{"formula": "tetragonal Fe3Pt", "sg": "P4/mmm", "xc": "HSE06", "remark": "doubtful: it includes the strain energy of another functional's geometry", "E_f [eV/atom]": -0.27}
{"formula": "CaCu3O4", "sg": "Cmmm", "xc": "HSE06", "remark": "doubtful: it includes the strain energy of another functional's geometry", "E_f [eV/atom]": -1.27}
{"formula": "monoclinic Li3NbO4", "sg": "C2/m", "xc": "HSE06", "remark": "doubtful: it includes the strain energy of another functional's geometry", "E_f [eV/atom]": -2.49}
{"formula": "trigonal NaZr2Cl6", "sg": "P-31m", "xc": "SevenNet-0 (machine-learned potential)", "E_f [eV/atom]": -1.68}
{"formula": "trigonal Fr2HfH6", "sg": "P-3m1", "xc": "PET-MAD-S 1.6+D3(BJ) (machine-learned potential)", "E_f [eV/atom]": -0.13}
{"formula": "tetragonal ordered Sn0.625Ge0.375O", "sg": "P4mm", "case": "ordered, space group P4mm, 17% unlike pairs", "xc": "MACE-MPA-0 (machine-learned potential)", "remark": "doubtful: it includes the strain energy of another functional's geometry", "E_f [eV/atom]": -1.26}
{"formula": "orthorhombic Zr2Ti2Ag", "sg": "Cmmm", "xc": "HSE06", "E_f [eV/atom]": 0.05}
{"formula": "tetragonal CuFe4AlTe8", "sg": "P-42m", "xc": "PBEsol", "remark": "not the ground state", "E_f [eV/atom]": 0.17}
{"formula": "tetragonal TaZnIn2", "sg": "P4/mmm", "xc": "PBEsol", "E_f [eV/atom]": 0.20}
{"formula": "trigonal AgCoCu2Al6", "sg": "P3m1", "xc": "mBEEF", "remark": "doubtful: it includes the strain energy of another functional's geometry", "E_f [eV/atom]": -0.31}
{"formula": "monoclinic P2WO6", "sg": "C2/m", "xc": "r²SCAN", "E_f [eV/atom]": -1.54}
{"formula": "tetragonal Ca2FeIr4Ge3", "sg": "P-4m2", "xc": "PBEsol", "E_f [eV/atom]": -0.52}